{"formula": "CaOs2Al10", "sg": "Cmcm", "xc": "r2SCAN, from the Fermi surface", "mean intraband plasma frequency [eV]": 2.16}